Simulation summary

Within r2SCAN on HSE06 geometries, As on Al's site in alpha-Al2O3 (R-3c) (charge -3, spin 1/2, about C1 symmetry) (remark: this charge is never the stable one) is found to have a net spin on all the Al atoms of 0.08 electrons, a net spin on all the As atoms of 0.52 electrons and a net spin on all the O atoms of 0.40 electrons.